Calculated properties

Ni substituting for Si in Mg2SiO4 [P-3m1] (1 in 6) was studied in RS-DDH, where its calculated energy of the lowest unoccupied state relative to the highest occupied state equals 0.000 eV, its total spin moment m_s of the cell equals 4 μ_B and its largest local magnetic moment (spin contribution) equals 2.114 μ_B.